Formula  Space group  System  Method  Remark  Result
monoclinic PdCsTe  C2/m  (010)-oriented surface, film thickness 4.6 Å  r²SCAN  -  average nearest-neighbour interatomic distance 2.898 Å; vertical distance between the film's topmost and bottommost nuclei 2.966 Å; smallest interatomic separation 2.527 Å
Ta5W  Cmmm  (010) surface, 6.9 Å film  r²SCAN  -  average nearest-neighbour interatomic distance 2.776 Å; vertical distance between the film's topmost and bottommost nuclei 4.578 Å; smallest interatomic separation 2.740 Å
Ba2Pt6AlP  R-3m  (11-20) surface, 6.5 Å film  r²SCAN  -  average nearest-neighbour interatomic distance 2.550 Å; vertical distance between the film's topmost and bottommost nuclei 5.676 Å; smallest interatomic separation 2.319 Å
orthorhombic Cu2CdGeSe4 (copper cadmium germanium selenide)  Pmn21  (110)-oriented surface, film thickness 10.4 Å  HSE  -  average nearest-neighbour interatomic distance 2.403 Å; vertical distance between the film's topmost and bottommost nuclei 9.639 Å; smallest interatomic separation 2.323 Å
tetragonal Zn2Pt3V  P4/mmm  (110)-oriented surface, film thickness 7.8 Å  r²SCAN  -  average nearest-neighbour interatomic distance 2.605 Å; vertical distance between the film's topmost and bottommost nuclei 6.297 Å; smallest interatomic separation 2.533 Å
Mg3PdZn  -  (110) film, about 9 Å thick (on the ordered crystal's own axes), with Cd for the outermost Mg  GGA-PBEsol  -  average nearest-neighbour interatomic distance 2.704 Å; thickness between the outermost atoms 7.336 Å; substituent–host NN distance in the slab 2.791 Å
monoclinic PdV5  C2/m  (100)-oriented surface, film thickness 13.3 Å  r²SCAN  -  average nearest-neighbour interatomic distance 2.473 Å; vertical distance between the film's topmost and bottommost nuclei 11.89 Å; smallest interatomic separation 2.189 Å
CrMoAs2  Pmc21  (110) surface, 14.5 Å film  GGA-PBEsol  doubtful  average nearest-neighbour interatomic distance 2.423 Å; vertical distance between the film's topmost and bottommost nuclei 13.68 Å; smallest interatomic separation 2.364 Å